First-principles data

## Sc₂TeS in No. 194, (112̄0) surface plane, 5.7 Å film
r²SCAN results
surface energy: 0.89 J/m^2

## AlIn₇P₇As in No. 6, neutral P vacancy (VP) (site 3 of 7), 32-atom cell, from the pure elements
MACE-MPA-0 (machine-learned potential) results
E_form: 2.05 eV